{"compound": "thermal Ir ALD process (precursor: (1,3-cyclohexadiene)(methylcyclopentadienyl)iridium(I), reactants: O2 then NH3, substrate: Ir(111))", "system": "doses: 10 Pa for 2 s then 100 Pa for 10 s then 100 Pa for 10 s, with 5 s purges, chd: 1,3-cyclohexadiene", "method": "a mean-field microkinetic model on r2SCAN+rVV10//rev-vdW-DF2 (worse than guessing on published processes)", "remark": "this model missed its lab check; the model has no sink for the precursor's carbon, so any that stays limits growth; self-limited growth", "net Ir gain per ALD cycle at a substrate temperature of 300 °C [atoms/nm²]": 0.94, "net Ir gain per ALD cycle at a substrate temperature of 400 °C [atoms/nm²]": 1.7}